Within HISS, YScInN3 (space group Pmmn, no. 59) is found to have a theoretical band gap Eg of 2.81 eV.

Cu2ScAlSe4 (space group Fmm2, no. 42) was studied in LDA, where its theoretical band gap Eg equals 1.14 eV.

GaAl3N2P2 (space group P3m1, no. 156) was studied in PBEsol+D3(BJ), where its theoretical band gap Eg equals 0.00 eV.

Within HSE06, the (11-20) facet of Li2CaAg2As2 (space group R-3m, no. 166) (11.0 Å thick film) is found to have a theoretical band gap Eg of 0.40 eV.

Within HSE06, the (10-10) facet of Au3Ag3Ga (space group P6_3/m, no. 176) (13.1 Å thick film) is found to have a theoretical band gap Eg of 0.00 eV.

Within HSE06, the (110) surface of ScAuZnAl (space group F-43m) (4.5 Å film) is found to have a theoretical band gap Eg of 0.00 eV.

NbV2Ru6Zn3 (space group Immm) was studied in HSE03, where its theoretical band gap Eg equals 0.00 eV.

When bulk Ga2O3 (β, C2/m) is measured, the optical gap is 4.7 eV (single crystal, (100) face, UV transmission). The (1 0 0) facet of Rh2O3(II)-type Ga2O3 (14.7 Å thick film) was studied in r2SCAN, where its theoretical band gap Eg equals 2.98 eV.

Within HISS, the (0 0 1) facet of LaCrS3 (space group Pnma, no. 62) (19.4 Å thick film) is found to have a theoretical band gap Eg of 1.23 eV.

The (11-20) facet of IrRh2CoAl4 (space group R-3m, no. 166) (8.3 Å thick film) was studied in HSE06, where its theoretical band gap Eg equals 0.00 eV.

Within HISS, the (0 1 0) facet of In3Ga2P4Sb (space group Cm, no. 8) (6.2 Å thick film) is found to have a theoretical band gap Eg of 1.28 eV.

Within HSE06, HfPTe (space group Immm, no. 71) is found to have a theoretical band gap Eg of 0.00 eV.

A 2D sheet of UB2O6 (space group C2/c, no. 15) (layer number N = 1) was studied in HSE12s, where its theoretical band gap Eg equals 5.63 eV.

Within PBEsol, La2SeSO2 (space group Cmc2_1, no. 36) is found to have a theoretical band gap Eg of 0.85 eV.

Within r2SCAN, a 2D sheet of Na2TcI6 (space group R-3, no. 148) (2-layer stack) is found to have a theoretical band gap Eg of 0.00 eV.

Within HSE06, Ca4Bi4O8I3Br (space group Cm) is found to have a theoretical band gap Eg of 3.91 eV.